* (010) Al2GeSiO7 surface (space group Cm), 3.9 Å thick layer: HSE06@PBE calculated band gap 2.95 eV
* CoPtSi2 (space group Pmn21), Co_Si[0] (site 1 of 2), supercell size: 32 atoms, reference: pure elements: PBEsol formation energy 2.77 eV
* ferroelectric LiTaO3 (space group R3c): PW91 calculated band gap 3.69 eV; vs experiment: band gap 4.7 eV
* ordered W0.5Mo0.5O3 (space group P4/n), N_O (next to 1 Mo), 1 of 24 replaced: PBE (remark: doubtful: the moment doesn't fit the electron count, so bands are partly filled on this k-mesh) net spin moment of the cell 0.688 μB, largest spin moment on one atom 0.163 μB
* W, (110) film, about 11 Å thick, with Au for the outermost W: PBEsol density of states within about 0.2 eV of the Fermi level 0.711 states/eV per atom
* PdAu (space group P4/nmm), (100) surface, 5.7 Å film: LDA (remark: doubtful: it includes the strain energy of another functional's geometry) surface energy 1.91 J/m²
* (10-10) Mn3Ir surface (space group P63/mmc), 4.4 Å thick layer: PBEsol (remark: doubtful) surface energy 3.22 J/m²
* (11-20) PtCuAl3 surface (space group P3m1), 8.5 Å thick layer: LDA (remark: doubtful: it includes the strain energy of another functional's geometry) surface energy 1.59 J/m²
* BN (space group P-6m2), ultrathin sheet, 1-layer-thick film: PET-OMat-S (machine-learned potential) (remark: doubtful: it includes the strain energy of another functional's geometry) formation energy -1.33 eV per atom
* (11-20) MnHgSeTe surface (space group P3m1), 8.8 Å thick layer: SevenNet-0 (machine-learned potential) (remark: not the ground state) surface energy 0.20 J/m²
* (010) WMoGeSi3 surface (space group Amm2), 9.2 Å thick layer: PBE surface energy 2.05 J/m²
* HfReSi (space group P31m), Hf_Re[0], simulation box of 27 atoms: r²SCAN mean outward shift of the defect site's first shell of neighbours 0.065 Å, largest shift of a host atom 0.095 Å
* BiSb5Te9 (space group Cm), ultrathin sheet, 1-layer-thick film: PBE+D3(BJ) electron affinity 4.19 eV
* (111) Mg3Sc surface (space group Pm-3m), 5.2 Å thick layer: PBE density of states within about 0.2 eV of the Fermi level 1.370 states/eV per atom
* (010) BiVN2F2 surface (space group Cmmm), 3.8 Å thick layer: LDA density of states within about 0.2 eV of the Fermi level 0.710 states/eV per atom, spin polarisation near the Fermi level 43.36 %, largest spin moment on one atom 0.780 μB
* Hf4S3Se5, sheet: r²SCAN ionization energy 6.04 eV
* (001) Sb3N5 surface (space group Cmcm), 15.6 Å thick layer: rSCAN ionization energy 6.02 eV
* In2GaAlO6 (space group R3), neutral In-on-Al antisite, 40-atom cell, from the pure elements: LDA (remark: doubtful: it includes the strain energy of another functional's geometry) formation energy 3.39 eV
* Sn, (100)-oriented film, thickness ≈ 9 Å: PBEsol density of states within about 0.2 eV of the Fermi level 0.494 states/eV per atom
* C (space group Fd-3m), Al_C, 1 of 54 replaced: GFN1-xTB (tight binding) calculated widest gap near the Fermi level 5.057 eV, calculated gap between filled and empty levels 0.000 eV; vs experiment: undoped C (diamond, Fd-3m): band gap 5.5 eV (300 K)
* TiTaSi4 (space group Amm2): r²SCAN lattice constant a 3.578 Å, lattice constant b 3.535 Å, lattice constant c 13.71 Å, density 6.536 g/cm³, mean distance to the nearest neighbour 2.503 Å, shortest distance between two atoms 2.395 Å
* (110) tetragonal AgInSe2 surface, 13.1 Å thick layer: HSEsol calculated band gap 1.61 eV; vs experiment: bulk AgInSe2 (chalcopyrite, I-42d): band gap 1.24 eV
* NiAs-type SnCu (space group P63/mmc), (10-10) surface, 10.7 Å film: PBEsol surface energy 0.97 J/m²
* HfTaSe4 (space group P2/m), ultrathin sheet, 1-layer-thick film: r2SCAN+D3(BJ)-ATM cleavage energy 0.32 J/m²